| crystal | case | method | remark | initial-state O 1s binding-energy shift (relative to its element's mean in the defect-free film) [eV] | initial-state O 1s binding-energy shift (relative to the same atom without the defect) [eV] |
|---|---|---|---|---|---|
| a-InGaZnO$_{4}$ (low density, 5.53 g/cc) | O atom (bonded to 2 Ga and 1 Zn; 3.30 Å from the defect) at an O vacancy (charge 0; the missing O was bonded to 1 In, 2 Ga and 1 Zn; nearest metals Ga at 1.7 Å, Zn at 1.8 Å, In at 2.4 Å, Ga at 2.5 Å and Ga at 3.4 Å) | r2SCAN | not checked against measurements; a learned potential made the glass; with the core hole its sign may differ | 0.14 | 0.05 |